Calculated properties

- triclinic Si6CN7 in P1, small pair separation: PW91 (remark: doubtful: it includes the strain energy of another functional's geometry) energy of the pair relative to the two isolated defects -0.253 eV
- monoclinic Al7SnSe6S2 in Cm, well-separated dopants: SevenNet-l3i5+D3(BJ) (machine-learned potential) energy of the pair relative to the two isolated defects 0.166 eV
- BC15, nanosheet, well-separated dopants: WC (remark: doubtful: it includes the strain energy of another functional's geometry) energy of the pair relative to the two isolated defects -0.112 eV
- monoclinic In2Sc2Cd2O7N in Cm, small pair separation: PBE (remark: doubtful: it includes the strain energy of another functional's geometry) energy of the pair relative to the two isolated defects -1.367 eV
- rhombohedral Ge3Si3SeN7 in R3, well-separated dopants: PBE (remark: doubtful: it includes the strain energy of another functional's geometry) energy of the pair relative to the two isolated defects 0.044 eV
- trigonal In3Al5GaN9 in P31m, intermediate pair configuration: PET-OMat-S (machine-learned potential) energy of the pair relative to the two isolated defects 0.004 eV
- orthorhombic Ga8GeAs7 in Fmm2, small pair separation: optB88-vdW (remark: doubtful: it includes the strain energy of another functional's geometry) energy of the pair relative to the two isolated defects 0.182 eV
- monoclinic Pt2Pd2Te7S in Cm, small pair separation: r2SCAN (remark: doubtful: it includes the strain energy of another functional's geometry) energy of the pair relative to the two isolated defects -0.088 eV
- tetragonal Ga7HgAs8 in P-4m2, well-separated dopants: PBE+D4 (remark: doubtful) energy of the pair relative to the two isolated defects 0.153 eV
- tetragonal Li8I7Br in I4/mmm, well-separated dopants: PET-MAD-S 1.6 (machine-learned potential) energy of the pair relative to the two isolated defects 0.016 eV
- monoclinic YTh3P7Cl in Cm, well-separated dopants: SevenNet-0 (machine-learned potential) energy of the pair relative to the two isolated defects 0.637 eV
- Y6Sc6In3Si2N13 in P1, far pair: r2SCAN (remark: doubtful: it includes the strain energy of another functional's geometry) energy of the pair relative to the two isolated defects -0.984 eV
- rhombohedral Hf9Si9C16P2 in R3m, well-separated dopants: SevenNet-l3i5 (machine-learned potential) energy of the pair relative to the two isolated defects 0.296 eV
- orthorhombic Y4Sc2In2SN7 in Imm2, well-separated dopants: r2SCAN+rVV10 (remark: doubtful) energy of the pair relative to the two isolated defects 0.116 eV
- triclinic GaGe8Si3 in P1, well-separated dopants: PBE (remark: doubtful) energy of the pair relative to the two isolated defects -0.058 eV
- trigonal In2Ga9GeAs12 in P3m1, intermediate pair configuration: MACE-MPA-0 (machine-learned potential) energy of the pair relative to the two isolated defects 0.046 eV
- tetragonal Si8C7N in P-4m2, well-separated dopants: PBE (remark: doubtful: it includes the strain energy of another functional's geometry) energy of the pair relative to the two isolated defects 0.295 eV
- monoclinic In2Ga6Te2SbSe5 in Pm, small pair separation: PBE+D3(BJ) energy of the pair relative to the two isolated defects -0.008 eV
- rhombohedral Si7P in R-3m, well-separated dopants: PBEsol energy of the pair relative to the two isolated defects 0.044 eV
- monoclinic In7SnSb6As2 in Cm, well-separated dopants: optB88-vdW (remark: doubtful: it includes the strain energy of another functional's geometry) energy of the pair relative to the two isolated defects 0.411 eV
- monoclinic Zr3Ti10Mo2N15 in C2/m, well-separated dopants: PET-MAD-S 1.6 (machine-learned potential) energy of the pair relative to the two isolated defects 0.135 eV
- monoclinic Ga2B4GeP5 in Cm, intermediate pair configuration: MACE-MPA-0 (machine-learned potential) energy of the pair relative to the two isolated defects -0.026 eV
- triclinic Nb8As5P2Se in P1, small pair separation: PET-OMat-S+D3(BJ) (machine-learned potential) energy of the pair relative to the two isolated defects 0.090 eV
- monoclinic Si8Ge7S in Cm, small pair separation: r2SCAN (remark: doubtful: it includes the strain energy of another functional's geometry) energy of the pair relative to the two isolated defects -1.118 eV
- rhombohedral In6Te7Se in R3m, well-separated dopants: LDA (remark: doubtful: it includes the strain energy of another functional's geometry) energy of the pair relative to the two isolated defects -0.024 eV
- monoclinic Sn2Re2AsS7 in Cm, well-separated dopants: PET-OMat-S (machine-learned potential) (remark: doubtful: it includes the strain energy of another functional's geometry) energy of the pair relative to the two isolated defects 0.245 eV
- Nb2W2Al11Zn in Immm, middle pair: PET-OMAD-S (machine-learned potential) energy of the pair relative to the two isolated defects 0.099 eV
- orthorhombic Mg8O7N in Fmmm, small pair separation: SCAN (remark: doubtful: it includes the strain energy of another functional's geometry) energy of the pair relative to the two isolated defects -0.756 eV
- monoclinic Zn9Te8Cl in Cm, small pair separation: PBE+D4+U (remark: doubtful: it includes the strain energy of another functional's geometry) energy of the pair relative to the two isolated defects -1.519 eV
- triclinic Zn15P2S13 in P1, well-separated dopants: r2SCAN (remark: doubtful) energy of the pair relative to the two isolated defects -0.104 eV
- In3Al6CN8 in P1, close pair: r2SCAN (remark: doubtful: the reference from which the result counts may be unsound) energy of the pair relative to the two isolated defects -0.672 eV
- Ge3Si8P in P1, middle pair: MACE-MPA-0 (machine-learned potential) (remark: doubtful: the cells may differ in a second way, such as a distortion that only some of them made, so their differences needn't come from the stated change) energy of the pair relative to the two isolated defects -0.047 eV